Simulation summary

W-Mn compound W$_5$Mn (Cmmm) by DFT-r2SCAN → Mn magnetic moment 2.86 μB
barium platinum oxide Ba$_8$PtO$_2$ (C2/m) by r2SCAN+rVV10 → bulk modulus 11 GPa
AgSScSe$_2$Sr (Cmcm) by DFT-HSE06 → calculated minimum direct energy gap 2.24 eV, calculated fundamental gap including spin–orbit effects 1.87 eV
potassium dysprosium yttrium sulfide K$_3$DyY$_2$S$_6$ (C2/m) by r2SCAN+rVV10 → atomic volume 25.4 Å³ per atom
titanium tungsten silicide TiW$_2$Si$_6$ (C222) by DFT-r2SCAN → plasma energy ħω_p 2.49 eV, r.m.s. Fermi speed 3.10 ×10⁵ m/s, bulk resistivity × electron mean free path 29.3 ×10⁻¹⁶ Ω m², minimum plasma energy ħω_p 2.00 eV, plasma frequency along the direction where it is highest 3.06 eV, resistivity × MFP along the best axis 24.2 ×10⁻¹⁶ Ω m²
Mg-Ir-Cu compound Mg$_2$IrCu$_3$ (R$\bar{3}$m) by DFT-r2SCAN → average net Bader charge per Mg atom 1.59 e, average net Bader charge per Ir atom -2.09 e, average net Bader charge per Cu atom -0.36 e
In-Sn-Bi compound In$_5$Sn$_4$Bi (P4/mmm) by DFT-r2SCAN → Fermi-level DOS projected onto In 5s orbitals (per eV per In atom) 0.14, Fermi-level DOS projected onto In 5p orbitals (per eV per In atom) 0.26, Fermi-level DOS projected onto Sn 5s orbitals (per eV per Sn atom) 0.079, Fermi-level DOS projected onto Sn 5p orbitals (per eV per Sn atom) 0.45, Fermi-level DOS projected onto Bi 6s orbitals (per eV per Bi atom) 0.033, Fermi-level DOS projected onto Bi 6p orbitals (per eV per Bi atom) 0.58
ZrTiRu (Cmcm), 99Ru Mössbauer spectrum by DFT-r2SCAN → isomer shift at Ru nuclei with respect to a metallic Ru absorber 0.05 mm/s, electric quadrupole interaction parameter eQV_zz for ruthenium -0.02 mm/s, EFG tensor eigenvalue V$_{zz}$ for Ru -0.30 ×10²¹ V/m², η$_Q$(Ru) 0.12
strontium nickel phosphide Sr$_2$Ni$_{12}$P$_7$ (P$\bar{6}$) by DFT-r2SCAN → plasma energy ħω_p 2.48 eV, r.m.s. Fermi speed 2.04 ×10⁵ m/s, bulk resistivity × electron mean free path 18.6 ×10⁻¹⁶ Ω m², minimum plasma energy ħω_p 1.62 eV, plasma frequency along the direction where it is highest 3.64 eV, resistivity × MFP along the best axis 9.57 ×10⁻¹⁶ Ω m²
MnFeIr4Ga2 (P4/mmm) by DFT-r2SCAN → calculated fundamental gap including spin–orbit effects 0.00 eV
FeAu2 (I4/mmm) by DFT-r2SCAN → density of states at the Fermi level 0.57 per eV per atom
La2Au2As3 (C2/m) by DFT-r2SCAN → Fermi-level DOS projected onto La 5d orbitals (per eV per La atom) 0.019, Fermi-level DOS projected onto La 4f orbitals (per eV per La atom) 0.012, Fermi-level DOS projected onto Au 5d orbitals (per eV per Au atom) 0.009, Fermi-level DOS projected onto As 4s orbitals (per eV per As atom) 0.002, Fermi-level DOS projected onto As 4p orbitals (per eV per As atom) 0.023
C6H24F2N12O10P2 (P1) by r2SCAN+rVV10 shifted to the HSE06 gap → photon energy at which the direct absorption coefficient reaches 1 μm⁻¹ 6.34 eV, calculated optical absorption onset relative to E$_g$ 0.04 eV, photon energy at which the direct absorption coefficient reaches 10 μm⁻¹ 6.51 eV, direct absorption coefficient at 589 nm 0.00 per μm, η$_{max}$ of an ideal 0.5 μm thick solar cell (direct transitions only) 0.0 %
Ce-Ni-In compound CeNiIn (P$\bar{6}$2m) by DFT-r2SCAN → E$_f$ -0.48 eV atom⁻¹
La$_4$O$_2$Sb$_3$Sr$_2$ (I4/mmm) by r2SCAN+rVV10 → wavelength of the reflectance dip 630 nm, R at the reflectance dip 22 %
MgRh3In2 (Cmmm) by DFT-r2SCAN → L* (CIELAB colour) 78, colour parameter a* -1, yellowness (b*) 4, colour coordinate C* (CIELAB) 4
BaCrSn2Cl8 (P-1) by r2SCAN+U+rVV10 → ΔE to next VB (same spin) 0.58 eV
potassium copper telluride K$_4$Cu$_8$Te$_{11}$ (C2/m) by r2SCAN+rVV10 → average net Bader charge per K atom 0.80 e, average net Bader charge per Cu atom 0.16 e, average net Bader charge per Te atom -0.41 e
scandium copper boride ScCuB (Cmcm) by DFT-r2SCAN → EFG tensor eigenvalue V$_{zz}$ for Sc -0.69 ×10²¹ V/m², η$_Q$(Sc) 0.02, magnitude of the Sc quadrupole coupling constant 3.68 MHz, highest ν$_{NQR}$(Sc) 0.788 MHz, EFG tensor eigenvalue V$_{zz}$ for Cu -2.33 ×10²¹ V/m², η$_Q$(Cu) 0.29
zircon-type ScAsO4 (I41/amd) by DFT-r2SCAN → valence-band separation E$_{v1}$ − E$_{v2}$ 0.08 eV
zirconium titanate (C2/m) by r2SCAN shifted to the HSE06 gap → photon energy at which the direct absorption coefficient reaches 1 μm⁻¹ 5.02 eV, calculated optical absorption onset relative to E$_g$ 0.28 eV, photon energy at which the direct absorption coefficient reaches 10 μm⁻¹ 5.11 eV, direct absorption coefficient at 589 nm 0.00 per μm, η$_{max}$ of an ideal 0.5 μm thick solar cell (direct transitions only) 0.0 %
Sr2RhZn3Ge4 (P-4m2) by DFT-r2SCAN → plasma energy ħω_p 5.12 eV, r.m.s. Fermi speed 6.80 ×10⁵ m/s, bulk resistivity × electron mean free path 13.9 ×10⁻¹⁶ Ω m², minimum plasma energy ħω_p 3.08 eV, plasma frequency along the direction where it is highest 5.89 eV, resistivity × MFP along the best axis 10.9 ×10⁻¹⁶ Ω m²
potassium thallium gallium iodide KTlGa$_2$I$_4$ (P2/m) by r2SCAN+rVV10 → valence-band separation E$_{v1}$ − E$_{v2}$ 1.00 eV
CsMnCr(CN)6 (F-43m) by DFT-r2SCAN → η$_Q$(N) 0.10, magnitude of the N quadrupole coupling constant 3.52 MHz, highest ν$_{NQR}$(N) 2.73 MHz